Computed values

r2SCAN meta-GGA predicts that tetragonal Zn2BeP2 in P42/nmc, tetragonal has a bulk modulus K of 76 GPa. r2SCAN meta-GGA gives monoclinic BeKAs in C2/m, monoclinic a bulk modulus K of 28 GPa. r2SCAN meta-GGA predicts that Ca4Ge3Si in Pm has a bulk modulus K of 53 GPa. r2SCAN meta-GGA predicts that Ta3Re2CoSi2B in P-62m has a bulk modulus K of 267 GPa. r2SCAN meta-GGA gives D019 InTi3 a bulk modulus K of 116 GPa. r2SCAN meta-GGA predicts that rhombohedral NiCoSi4 in R-3m, rhombohedral has a bulk modulus K of 188 GPa. r²SCAN+rVV10 predicts that MgHgTe2 in I-42d has a bulk modulus K of 41 GPa. GGA-PBEsol gives Ta3WNiSi in Cmm2 a bulk modulus K of 249 GPa. r2SCAN meta-GGA gives monoclinic Hf2CdCaO6 in P21/m, monoclinic a bulk modulus K of 179 GPa. r2SCAN meta-GGA gives tetragonal InHfIr2 in I4/mmm, tetragonal a bulk modulus K of 220 GPa. r2SCAN meta-GGA gives Rb3LuNb2O8 in P-3m1 a bulk modulus K of 45 GPa. r²SCAN+rVV10 predicts that orthorhombic Al2Si3C4O in Cmc21, orthorhombic has a bulk modulus K of 203 GPa.